DFT results

[r2SCAN with HSE06 band edges] Li4WO5 (P-1), Ta on W's site: zero phonon line (electron capture at charge 0) = 3.58 eV, relaxation energy (electron capture at charge 0) = 1.45 eV, mean phonon energy (electron capture at charge 0) = 60 meV, lower bound on the Huang Rhys factor (electron capture at charge 0) = 24.4, classical barrier to nonradiative capture (electron capture at charge 0) = 0.78 eV, emission peak if radiative (electron capture at charge 0) = 2.12 eV